Task: estimate the r2SCAN meta-GGA result for an O atom (bonded to 3 In and 1 Ga; 3.89 Å from the defect) at an O vacancy holding one H (charge -1; as H on metal; the missing O was bonded to 1 In, 1 Ga and 1 Zn; nearest metals In at 1.9 Å, Ga at 2.0 Å, Zn at 2.4 Å, In at 2.5 Å and Ga at 3.0 Å) in amorphous phase of In-Ga-Zn-O with 3:2:1 cation stoichiometry (remark: such values missed their lab check; a learned potential made the glass; it may ionize in a larger cell; metals trap two of the electrons, and in HSE06 such forms are almost never as stable as charge +1; includes a lasting rearrangement of the glass).
Answer: nuclear quadrupole coupling constant C_Q of ¹⁷O -2.12 MHz and quadrupolar asymmetry parameter ηQ 0.17

Task: estimate the HSE06 on r2SCAN geometries result for an O atom (bonded to 2 Ga and 1 Zn; 4.00 Å from the defect) at interstitial H (charge -1; as H on metal; nearest metals Zn at 1.6 Å, Zn at 1.7 Å, Ga at 3.0 Å, Ga at 3.1 Å and Zn at 3.6 Å) in amorphous phase of In-Ga-Zn-O with 1:1:4 cation stoichiometry (remark: such values missed their lab check; a learned potential made the glass; usually not the lowest form at this charge).
Answer: nuclear quadrupole coupling constant C_Q of ¹⁷O 5.82 MHz

Q: What does r2SCAN with semicore states give for an O atom (bonded to 3 In and 1 Zn at 1.89 to 2.25 Å) in amorphous phase of In-Ga-Zn-O with 3:1:1 cation stoichiometry (defect-free, quenched sample 5) (remark: such values missed their lab check; a learned potential made the glass)?
A: The nuclear quadrupole coupling constant C_Q of ¹⁷O is 1.60 MHz.

Task: estimate the LAK on r2SCAN geometries result for an O atom (neighbours Ga at 1.84 Å (which has 4 O), Zn at 1.98 Å (4 O), Zn at 2.01 Å (3 O); 2.67 Å from the defect) at an O vacancy holding two H (charge 0; as two H on metals; the missing O was bonded to 1 Ga and 2 Zn; nearest metals Ga at 1.8 Å, Zn at 2.0 Å, Zn at 2.1 Å, Zn at 2.8 Å and Zn at 3.7 Å) in amorphous Ga-Zn oxide (Ga:Zn = 1:1) (remark: such values missed their lab check; a learned potential made the glass).
Answer: nuclear quadrupole coupling constant C_Q of ¹⁷O 5.05 MHz and quadrupolar asymmetry parameter ηQ 0.47

Q: What does HSE06 on r2SCAN geometries give for an O atom (bonded to 1 Ga and 2 Zn; 2.72 Å from the defect) at an O vacancy (charge 0; the missing O was bonded to 2 Ga and 1 Zn; nearest metals Ga at 1.6 Å, Ga at 1.8 Å, Zn at 2.5 Å, Zn at 3.0 Å and Zn at 3.4 Å) in a-Ga-Zn-O (cation ratio Ga:Zn = 1:5) (remark: such values missed their lab check; a learned potential made the glass)?
A: The nuclear quadrupole coupling constant C_Q of ¹⁷O is 5.37 MHz.

Task: estimate the r2SCAN meta-GGA result for an O atom (bonded to 1 In and 2 Zn; 1.84 Å from the defect) at interstitial H (charge +1; as a hydroxyl; nearest metals Zn at 2.4 Å, Zn at 2.6 Å, Zn at 2.6 Å, Zn at 2.8 Å and Zn at 2.9 Å) in a-In-Zn-O (cation ratio In:Zn = 1:5) (remark: such values missed their lab check; a learned potential made the glass; includes a lasting rearrangement of the glass; the sign means little, as η is near 1).
Answer: nuclear quadrupole coupling constant C_Q of ¹⁷O 3.25 MHz and quadrupolar asymmetry parameter ηQ 0.99

Task: estimate the LAK on r2SCAN geometries result for an O atom (bonded to 1 In, 2 Ga and 1 Zn at 1.88 to 2.42 Å) in amorphous In-Ga-Zn oxide (In:Ga:Zn = 2:3:1) (defect-free, quenched sample 3) (remark: such values missed their lab check; a learned potential made the glass).
Answer: nuclear quadrupole coupling constant C_Q of ¹⁷O 3.24 MHz

Task: estimate the LAK on r2SCAN geometries result for an O atom (bonded to 3 Ga; 3.17 Å from the defect) at an O vacancy holding two H (charge +2; as one H on metal and a hydroxyl; the missing O was bonded to 3 Ga; nearest metals Ga at 1.8 Å, Ga at 1.8 Å, Ga at 2.3 Å, Ga at 2.9 Å and Ga at 3.3 Å) in Ga₂O₃ with an amorphous structure (remark: such values missed their lab check; a learned potential made the glass).
Answer: nuclear quadrupole coupling constant C_Q of ¹⁷O 5.34 MHz

Task: estimate the HSE06 on r2SCAN geometries result for an O atom (bonded to 2 In, 1 Ga and 1 Zn; to 2 In and 1 Ga without the defect; 2.99 Å from the defect) at an O vacancy holding two H (charge 0; as two H on metals; the missing O was bonded to 2 In and 2 Zn; nearest metals In at 2.0 Å, Zn at 2.0 Å, Zn at 2.2 Å, In at 2.7 Å and Ga at 3.3 Å) in amorphous InGaZnO₄ cooled from the melt at 3 K/ps (remark: such values missed their lab check; a learned potential made the glass).
Answer: nuclear quadrupole coupling constant C_Q of ¹⁷O -2.68 MHz

Q: What does r2SCAN with semicore states give for an O atom (bonded to 3 Ga at 1.84 to 1.96 Å) in amorphous phase of In-Ga-Zn-O with 1:3:2 cation stoichiometry (defect-free, quenched sample 8) (remark: such values missed their lab check; a learned potential made the glass)?
A: The nuclear quadrupole coupling constant C_Q of ¹⁷O is 4.10 MHz.

Q: What does LAK on r2SCAN geometries give for an O atom (bonded to 3 In at 2.07 to 2.19 Å) in a-In-Zn-O (cation ratio In:Zn = 1:2) (defect-free, quenched sample 6) (remark: such values missed their lab check; a learned potential made the glass)?
A: The nuclear quadrupole coupling constant C_Q of ¹⁷O is 4.24 MHz.

Q: What does LAK on r2SCAN geometries give for an O atom (neighbours Ga at 1.89 Å (which has 4 O), Ga at 1.95 Å (5 O), Zn at 2.08 Å (4 O), Ga at 2.09 Å (4 O); 3.67 Å from the defect) at an O vacancy holding two H (charge 0; as two H on metals; the missing O was bonded to 2 Ga and 2 Zn; nearest metals Zn at 1.7 Å, Ga at 2.0 Å, Ga at 2.2 Å, Zn at 2.4 Å and Zn at 3.5 Å) in a-Ga-Zn-O (cation ratio Ga:Zn = 2:1) (remark: such values missed their lab check; a learned potential made the glass)?
A: The nuclear quadrupole coupling constant C_Q of ¹⁷O is 2.55 MHz and the quadrupolar asymmetry parameter ηQ is 0.75.